Simulation summary

Task: estimate the r2SCAN+U result for CeCdF6 [P21/m].
Answer: energy of formation -3.43 eV/atom